Calculated properties

compound; space group; system; functional; work function [eV]
MgIn; P4/mmm; (100) surface, ending in half a plane of Mg over In; r2SCAN meta-GGA; 3.69
Ba₃In₄Mg₇(001) surface; C2/m; Mg-terminated, with Mg and BaIn beneath; r2SCAN meta-GGA; 2.98
Fe5Pt; Cmmm; (110) surface, ending in Fe over Fe and Fe; r2SCAN meta-GGA; 3.91
As₄BeCdSi₂(101) surface; I4̄; As-terminated, with Be beneath; r2SCAN meta-GGA; 4.98
DyNi2Ge2; I4/mmm; (001) surface, ending in Ge over 2 Ni; r2SCAN meta-GGA; 4.57
AuCaSn(011) surface; Imm2; CaSn-terminated, with Au beneath; r2SCAN meta-GGA; 3.34
Pt5AgSi; P4/mmm; (100) surface, ending in Pt3Si over Pt2Ag; r2SCAN meta-GGA; 5.46
Ni₂SnTi(100) surface; Fm3̄m; TiSn-terminated, with 2 Ni beneath; r2SCAN meta-GGA; 3.87